DFT results

Calculations on a Zn atom (in C2H5Zn; bonded to C, and to 2 O of the surface) of the adsorbed product of the step O-H* + ZnEt2 → O-ZnEt* + C2H6 on OH-terminated amorphous InGaZnO4 (6.9 OH nm⁻²) (θ = 0.86 nm⁻²) with PBEsol ΔSCF on r2SCAN+rVV10 geometries (remark: its lab check passed, but had no case like this; one small patch, and a learned potential made the glass; the surface is metastable, as it has a lower form; the product may have lower forms) yield a XPS chemical shift of Zn 2p3/2 from the substrate component of 1.03 eV.
With ωB97M(2)//PBE0-D3(BJ), we obtain for the gas-phase reaction HfEt4 + H2O → HfEt3(OH) + C2H6 (remark: not checked against measurements; the reactants first form a complex; the barrier from the reactants' complex may be much higher) an apparent enthalpy barrier of the single step at 298 K, relative to infinitely separated reactants of -22.0 kJ mol⁻¹.
With r2SCAN meta-GGA, we obtain for S on O's site next to interstitial F in alpha-quartz SiO2 in P3221 (charge -1, atom: F with 1 Si at 1.68 Å, part of the defect) a ground-state q_Bader(F) of -0.88 e.
With scalar-relativistic r2SCAN, we obtain for the arsenic–zirconium neutral-atom pair in isolation (lowest electronic state obtained, classical binary collision, repulsive part of the potential only, zirconium on arsenic at rest, incident energy in the lab frame) (remark: not checked against measurements) a nuclear stopping cross-section εn at an incident energy of 222 eV of 496 eV Å², a nuclear stopping cross-section εn at an incident energy of 665 eV of 915 eV Å², a nuclear stopping cross-section εn at an incident energy of 2218 eV of 1620 eV Å² and a nuclear stopping cross-section εn at an incident energy of 6653 eV of 2600 eV Å².
Calculations on an inhibitor layer of FC6H4NH2 (bound by FC6H4NH2 + OH* → C6H5NF* + H2O) on amorphous Al2O3 surface with an OH density of 7.2 nm⁻² (1.11 nm² supercell) with ωB97M-V//r2SCAN+rVV10 (remark: r2SCAN+rVV10 missed its lab check on layers' densities and losses; one patch of a glass that a learned potential made; the full layer is unfavourable at 200 °C and 100 Pa; the slab has a lower form) yield a coverage at saturation, defined by site exhaustion or by further molecules gaining over 0.5 eV less than the first of 4.5 molecules per nm².
With r2SCAN+rVV10, we obtain for a free-standing wurtzite (P6_3mc) AlN(11-20) slab with 10 cation layers (surface loading of 1 H2O for every 27 Å² of each face) (remark: not checked against measurements) a ΔE vs. bulk WZ (P63mc) + free H2O at 0 K of 151.4 meV per cation.
Calculations on an individual Ir adatom on Cu(111) at +1.5% (tensile) in-plane biaxial strain with transition-state theory on PBEsol with r2SCAN+rVV10's prefactor (remark: not checked against measurements; functionals disagree on its spin; only a scale, as the barrier is under 3 kT) yield a hopping rate per path in the easiest direction at 100 °C of 9.7e+10 s⁻¹, a hopping rate per path in the easiest direction at 250 °C of 2.2e+11 s⁻¹ and a hopping rate per path in the easiest direction at 400 °C of 3.3e+11 s⁻¹.
Calculations on F at the O position next to the H interstitial in m-HfO2 (charge +1, spin 1/2, on the O site with 3 Hf at a mean 2.08 Å, about C1 symmetry, nucleus: Hf with 7 O at 2.03 to 2.29 Å, 3.53 Å from the atom with the most spin) with r2SCAN on HSE06 geometries (remark: this charge is never the stable one) yield a ∫(ρ↑ − ρ↓) dV over the atom's Voronoi cell of 0.015 electrons.
With harmonic transition-state theory on r2SCAN+rVV10//rev-vdW-DF2, we obtain for O2* dissociation to 2 O* on CH2CHCH2/Ir(111) at a coverage of 2.9 CH2CHCH2/nm² (surface cell area 1.03 nm²) (remark: the same calculation in rev-vdW-DF2 missed its lab check on clean surfaces' barriers) a log10(k1/s⁻¹), forward step, T = 200 °C of 11.5, a log10(k1/s⁻¹), forward step, T = 300 °C of 11.8, a log10(k1/s⁻¹), forward step, T = 400 °C of 12.0 and a 300 °C reverse rate constant per site at unit coverages, log10(k/s⁻¹) of -10.1.
With PBEsol on rescaled r2SCAN geometries, we obtain for a free-standing 1.21 nm diameter [110] nanowire of IrAl in Pm-3m (36 atoms per repeat, as Al18Ir18) (remark: this method missed its lab check on elements' work functions) a work function of 4.64 eV.
With scalar-relativistic PBE0, we obtain for an isolated pair of neutral Ar and Ni atoms (lowest electronic state found, relative to the separate atoms) (remark: not checked against measurements) an energy relative to the separated atoms at R = 1.8 Å of 1.744 eV, an energy relative to the separated atoms at R = 2 Å of 0.832 eV, an energy relative to the separated atoms at R = 2.2 Å of 0.383 eV, an energy relative to the separated atoms at R = 2.4 Å of 0.202 eV, an energy relative to the separated atoms at R = 2.6 Å of 0.119 eV and an energy relative to the separated atoms at R = 2.8 Å of 0.070 eV.
With r2SCAN meta-GGA, we obtain for Sn at the Al position in B2 NiAl in Pm-3m (remark: not checked against measurements) a defect relaxation volume of 7.5 Å^3, a rate of change of formation energy with (001) in-plane biaxial tensile strain of -59 meV/% and a dE_f/dε (uniaxial stress ∥ [100], tensile ε > 0) of -18 meV/%.
Calculations on Ru in place of one Mo atom 1.5 Å below the Si-terminated Mo3Si(110) surface with rev-vdW-DF2 (remark: this method missed its lab check on pure metals) yield an E_sub (Ru replacing Mo, solid Ru and Mo as references) of 0.32 eV and an energy of the impurity at this site relative to the same kind of site 4.1 Å deep (negative means more stable here) of -0.16 eV.
Calculations on the reaction Ti-O + NH3 → Ti-NH2 + H-O of one molecule with one Ti-O bond in amorphous TiO2 (at one 1.78 Å bond picked for a low transition state, with the attacked Ti bonded to 5 O, and the leaving O to 2 Ti at an angle of 131° to the bond, at the transition state) with r2SCAN+rVV10 (remark: a learned potential made the glass; other bonds change too; the attacked bond doesn't fully break) yield a Bader charge on the attacked Ti atom of 2.31 e, a Bader effective charge of the departing O atom of -1.18 e, a Bader effective charge of the N atom originating from the molecule of -1.41 e and a partial charge (Bader) on the transferred H of 0.57 e.
Calculations on the reaction Hf(NMe2)4 → Hf(NMe2)3* + NMe2* (Hf(NMe2)4 = tetrakis(dimethylamido)hafnium) at a full inhibitor layer of hexanethiol (bound by HexSH → C6H13S* + ½ H2; 6.1 per nm²), less one molecule per cell, on clean (110) surface of tungsten (A = 1.48 nm², P = 10 Pa) with transition-state theory on r2SCAN+rVV10 (remark: not checked against measurements; from a constrained structure, not a true saddle; the final products' energy is unknown; the reference layer relaxed to a lower form; with estimated vibrations) yield a log10 of the site-normalised net rate (s⁻¹) at 150 °C, parallel reactions not considered of -79.8, a log10 of the site-normalised net rate (s⁻¹) at 250 °C, parallel reactions not considered of -65.9 and a log10 of the site-normalised net rate (s⁻¹) at 350 °C, parallel reactions not considered of -56.5.
Calculations on [Si(C2O4)(OH)4]2- + C2H2O4 = [Si(C2O4)2(OH)2]2- + 2 H2O (aqueous) (ligand, in any protonation state: oxalate) with PBE0-D3(BJ)/SMD//B3LYP-D4 with no outer waters (remark: not checked against measurements, and ωB97M-V/SMD's mean absolute error on binding constants is 8.1 log units) yield a log_10 K (25 °C) of 19.2.